- amorphous-phase InGaZnO<sub>4</sub>, O atom (bonded to 2 In, 1 Ga and 1 Zn at 1.84 to 2.29 Å), no defects, quench #3: HSE06 on r2SCAN geometries (remark: such values missed their lab check; a learned potential made the glass) quadrupole coupling C_Q of ¹⁷O -1.63 MHz
- a-InGaZnO (In:Ga:Zn = 2:1:2), O atom (bonded to 1 In and 2 Ga; 3.10 Å from the defect) at interstitial H (charge -1; as H on metal; nearest metals Ga at 1.7 Å, In at 1.9 Å, In at 3.0 Å, Ga at 3.0 Å and In at 3.2 Å): DFT (r2SCAN) (remark: such values missed their lab check; a learned potential made the glass; usually not the lowest form at this charge) quadrupole coupling C_Q of ¹⁷O 4.79 MHz, field-gradient asymmetry η 0.62
- a-InGaZnO (In:Ga:Zn = 5:1:6), O atom (bonded to 1 In, 1 Ga and 2 Zn; 2.86 Å from the defect) at interstitial H (charge +1; as a hydroxyl; nearest metals Zn at 2.5 Å, In at 2.5 Å, Ga at 2.6 Å, Zn at 2.7 Å and Zn at 3.0 Å): DFT (r2SCAN) (remark: such values missed their lab check; a learned potential made the glass; includes a lasting rearrangement of the glass) quadrupole coupling C_Q of ¹⁷O -2.06 MHz, field-gradient asymmetry η 0.22
- In-Zn-O in the amorphous phase (In:Zn at. ratio 1:3), O atom (bonded to 3 Zn; 2.95 Å from the defect) at interstitial H (charge -1; as a hydroxyl; nearest metals Zn at 2.3 Å, Zn at 2.3 Å, Zn at 2.4 Å, Zn at 2.5 Å and Zn at 2.7 Å): DFT (r2SCAN) (remark: such values missed their lab check; a learned potential made the glass; it may ionize in a larger cell; metals trap two of the electrons, and in HSE06 such forms are almost never as stable as charge +1; includes a lasting rearrangement of the glass) quadrupole coupling C_Q of ¹⁷O 3.36 MHz, field-gradient asymmetry η 0.74
- amorphous-phase Ga<sub>2</sub>O<sub>3</sub>, O atom (bonded to 4 Ga; to 3 Ga without the defect; 3.82 Å from the defect) at interstitial H (charge -1; as a hydroxyl; nearest metals Ga at 2.4 Å, Ga at 2.4 Å, Ga at 2.5 Å, Ga at 2.8 Å and Ga at 3.2 Å): DFT (r2SCAN) (remark: such values missed their lab check; a learned potential made the glass; metals trap two of the electrons, and in HSE06 such forms are almost never as stable as charge +1; includes a lasting rearrangement of the glass) quadrupole coupling C_Q of ¹⁷O 2.68 MHz, field-gradient asymmetry η 0.38
- a-InGaZnO (In:Ga:Zn = 1:1:2), O atom (bonded to 1 In, 1 Ga and 1 Zn; 3.10 Å from the defect) at an O vacancy (charge +2; the missing O was bonded to 2 In and 2 Zn; nearest metals In at 2.0 Å, Zn at 2.4 Å, In at 2.5 Å, Zn at 3.2 Å and Zn at 3.3 Å): HSE06 on r2SCAN geometries (remark: such values missed their lab check; a learned potential made the glass; includes a lasting rearrangement of the glass) quadrupole coupling C_Q of ¹⁷O 4.90 MHz
- In-Zn-O in the amorphous phase (In:Zn at. ratio 1:2), O atom (bonded to 3 In and 1 Zn; 3.26 Å from the defect) at an O vacancy (charge +2; the missing O was bonded to 3 In and 1 Zn; nearest metals In at 2.3 Å, Zn at 2.5 Å, In at 2.7 Å, In at 3.2 Å and In at 3.3 Å): HSE06 on r2SCAN geometries (remark: such values missed their lab check; a learned potential made the glass) quadrupole coupling C_Q of ¹⁷O 1.92 MHz